Q: What does r2SCAN+rVV10 give for Mo_4/IrO2(110) (clean surface) (lowest flat-lying form) (remark: may include a change of the surface itself; the thin slab distorts)?
A: The shortest Mo-Mo internuclear distance in the cluster is 2.21 Å, the closest contact with a surface O atom is 2.00 Å, the net Bader charge of the cluster is 3.25 e, the net Hirshfeld spin moment of the cluster is 0.6 μ_B and the adhesion energy relative to the free cluster frozen in its supported geometry (positive = bound) is 14.83 eV.